First-principles data

Compound & Case & Theory & Remark & Result \\
\hline
p(2×2) asymmetric-dimer phase of clean Si0.5Ge0.5(100) & C atom (bonded to 3 C and Ru) of intact adsorbed Ru(EtCp)2, coverage 0.82 per nm² & HSE06 ΔSCF on r2SCAN+rVV10 geometries & its lab check passed, but had no case like this; one random arrangement of the alloy; partly dissociated, with a bond stretched by over 18%; less sure, as electrons probably drifted into a level that the hole pulls down & C 1s core ionization energy (relative to the vacuum level of the surface with no adsorbate, calibrated using one experimental peak) 290.14 eV \\
bare β-Si3N4(0001) & C atom (in C5MoO5; bonded to O and Mo, and to N of the surface; C-O 1.27 Å, C-Mo 2.06 Å, C-surface N 1.44 Å) of reacted Mo(CO)6 (split into C5MoO5 (on N and Si) and CO (on N and Si)), coverage 0.67 per nm² & PBEsol ΔSCF on r2SCAN+rVV10 geometries & its lab check passed, but had no case like this; the surface is metastable, as it has a lower form; other products may be lower; less sure, as electrons probably drifted into a level that the hole pulls down & C 1s core ionization energy (relative to the vacuum level of the surface with no adsorbate, calibrated using one experimental peak) 292.69 eV \\
dehydrated amorphous SiO2 with strained, exposed Si sites and 1.4 free OH/nm² & C atom (bonded to H and 2 C, and to Si of the surface) of intact adsorbed MgCp2, coverage 0.69 per nm² & PBEsol ΔSCF on r2SCAN+rVV10 geometries & its lab check passed, but had no case like this; one small patch, and a learned potential made the glass; the surface is metastable, as it has a lower form; partly dissociated, with a bond stretched by over 18%; at best metastable, as a reacted form is lower & C 1s core ionization energy (relative to the vacuum level of the surface with no adsorbate, calibrated using one experimental peak) 290.79 eV \\
surface-hydroxylated (0001) α-Al2O3 (areal density of bridging OH = 15.3 nm⁻²) & C atom (in C4H10AlO2; bonded to 3 H and C; one of 2 alike) of the adsorbed product of the step O-AlMe(OiPr)* + H2O2 → O-Al(OMe)(OiPr)* + H2O (earlier: AlMe2(OiPr) monomer binds at O-H and loses Me as CH4), coverage 0.73 per nm² & r2SCAN ΔSCF on r2SCAN+rVV10 geometries & its lab check passed, but had no case like this; the product may have lower forms & C 1s core ionization energy (relative to the vacuum level of the surface with no adsorbate, calibrated using one experimental peak) 288.89 eV \\
fluorinated ZnO(10-10) (wurtzite) with F at 11.9 per nm² & C atom (bonded to 3 H and Si; one of 2 alike) of intact adsorbed SiMe2(NMe2)2, coverage 0.75 per nm² & r2SCAN ΔSCF on r2SCAN+rVV10 geometries & its lab check passed, but had no case like this; the surface is metastable, as it has a lower form; a bond of the surface opens & C 1s core ionization energy (relative to the vacuum level of the surface with no adsorbate, calibrated using one experimental peak) 290.98 eV \\
bare Mo(110) & C atom (in CH3; bonded to 3 H, and to 3 Mo of the surface) of reacted SiMe3F (split into C2H6FSi (on Mo) and CH3 (on Mo)), coverage 0.89 per nm² & RPBE ΔSCF on r2SCAN+rVV10 geometries & its lab check passed, but had no case like this; other products may be lower & C 1s binding energy (referenced to the Fermi level, calibrated to one measured line) 284.22 eV \\
OH-terminated amorphous HfO2 (6.7 OH nm⁻²) & C atom (in C9H17N2Zr; bonded to 3 H and N; C-N 1.46 Å; one of 3 alike) of the adsorbed product of the step O-H* + ZrCp(NMe2)3 → O-Zr(C5H5)(NMe2)2* + HNMe2, coverage 0.84 per nm² & r2SCAN ΔSCF on r2SCAN+rVV10 geometries & its lab check passed, but had no case like this; one small patch, and a learned potential made the glass; the product may have lower forms & C 1s core ionization energy (relative to the vacuum level of the surface with no adsorbate, calibrated using one experimental peak) 289.67 eV \\
GaAs(110) (clean surface) & C atom (bonded to 3 H and C) of intact adsorbed Pt(MeCp)Me3, coverage 0.74 per nm² & HSE06 ΔSCF on r2SCAN+rVV10 geometries & its lab check passed, but had no case like this; partly dissociated, with a bond stretched by over 18% & C 1s core ionization energy (relative to the vacuum level of the surface with no adsorbate, calibrated using one experimental peak) 289.95 eV \\
bare Ru(0001) & C atom (bonded to H and 2 C, and to Ru of the surface; one of 4 alike) of intact adsorbed RuCp2, coverage 0.99 per nm² & r2SCAN ΔSCF on r2SCAN+rVV10 geometries & its lab check passed, but had no case like this; partly dissociated, with a bond stretched by over 18% & C 1s binding energy (referenced to the Fermi level, calibrated to one measured line) 284.11 eV \\
TiN(100) (clean surface) & C atom (bonded to H, 2 C and Ru; one of 5 alike) of intact adsorbed RuCpEt(CO)2, coverage 0.86 per nm² & r2SCAN ΔSCF on r2SCAN+rVV10 geometries & its lab check passed, but had no case like this; the hole is probably overscreened in this small cell; a charge-transfer final state, so the main line may lie higher & C 1s binding energy (referenced to the Fermi level, calibrated to one measured line) 285.60 eV \\
uncovered (111) face of platinum & C atom (in CH3Ga; bonded to 3 H and Ga) of reacted GaMe3 (split into CH3Ga (on Pt) and 2 × CH3 (on Pt)), coverage 0.94 per nm² & RPBE ΔSCF on r2SCAN+rVV10 geometries & its lab check passed, but had no case like this; other products may be lower & C 1s binding energy (referenced to the Fermi level, calibrated to one measured line) 283.69 eV \\
uncovered (0001) face of cobalt & C atom (in CO; bonded to O, and to 3 Co of the surface; one of 2 alike) of the adsorbed product of the step W(CO)5* → W(CO)4* + CO* (earlier: W(CO)6 dissociates at its bond to CO), coverage 1.19 per nm² & RPBE ΔSCF on r2SCAN+rVV10 geometries & its lab check passed, but had no case like this; the product may have lower forms & C 1s binding energy (referenced to the Fermi level, calibrated to one measured line) 285.22 eV \\
bare C54-TiSi2(001) & C atom (bonded to N and 3 C; C-N 1.44 Å, C-C 1.54 Å) of intact adsorbed W(NtBu)2(NMe2)2, coverage 0.64 per nm² & PBEsol ΔSCF on r2SCAN+rVV10 geometries & its lab check passed, but had no case like this; the thin slab distorts; the surface is metastable, as it has a lower form; partly dissociated, with a bond stretched by over 18%; a bond of the surface opens & C 1s binding energy (referenced to the Fermi level, calibrated to one measured line) 286.33 eV \\
bare (-111) surface of monoclinic ZrO2 & C atom (bonded to 3 H and N; C-N 1.46 Å) of intact adsorbed Sn(NMe2)4, coverage 0.75 per nm² & HSE06 ΔSCF on r2SCAN+rVV10 geometries & its lab check passed, but had no case like this & C 1s core ionization energy (relative to the vacuum level of the surface with no adsorbate, calibrated using one experimental peak) 290.73 eV \\
uncovered (111) face of copper & C atom (bonded to 3 H and Si; one of 2 alike) of intact adsorbed SiMe2(OMe)2, coverage 1.14 per nm² & r2SCAN ΔSCF on r2SCAN+rVV10 geometries & its lab check passed, but had no case like this; the hole is probably overscreened in this small cell & C 1s binding energy (referenced to the Fermi level, calibrated to one measured line) 284.86 eV \\
(2×1)-reconstructed Ge(100) surface with each dimer atom capped by one H & C atom (in C4H12NSi; bonded to 3 H and C; one of 2 alike) of the adsorbed product of the step Ge-H* + SiH2(NEt2)2 → Ge-SiH2(NEt2)* + HNEt2, coverage 0.78 per nm² & HSE06 ΔSCF on r2SCAN+rVV10 geometries & its lab check passed, but had no case like this; the product may have lower forms & C 1s core ionization energy (relative to the vacuum level of the surface with no adsorbate, calibrated using one experimental peak) 289.48 eV \\